When F occupying the oxygen site in amorphous 3:2:1 In-Ga-Zn oxide (on the oxygen site formerly bound to gallium at 1.87 Å, zinc at 2.04 and 2.09 Å and indium at 2.10 Å) is calculated with HISS (remark: a learned potential made the glass; not checked against measurements; one site in one model; includes a lasting rearrangement of the glass), the Fermi level, counted upwards from the conduction band minimum, at which the ion takes two electrons and parts into a neutral O vacancy and a distant ion (charge +1) is 0.39 eV.
We ran HISS on a single Cl-for-O substitution in a low-density model of amorphous InGaZnO<sub>4</sub> at 5.53 g/cm³ (per-site values, averaged) (remark: a learned potential made the glass; not checked against measurements; the sites that gave a value needn't be typical; some of the neutral vacancies are shallow in r2SCAN, and may ionise in a larger cell) and found that its Fermi level, counted upwards from the conduction band minimum, at which the ion takes two electrons and parts into a neutral O vacancy and a distant ion (charge +1) is 0.05 eV.
We ran HSE06 (relaxed in HSE06) on chlorine incorporated in place of oxygen in an amorphous In-Zn-O network (In-to-Zn ratio of 1 to 5) (O site, d(O–Zn) = 1.96, 1.98, 2.00 Å and d(O–In) = 2.23 Å in the defect-free cell) (remark: a learned potential made the glass; not checked against measurements; one site in one model) and found that its Fermi level, counted upwards from the conduction band minimum, at which the ion takes two electrons and parts into a neutral O vacancy and a distant ion (charge +1) is 0.78 eV.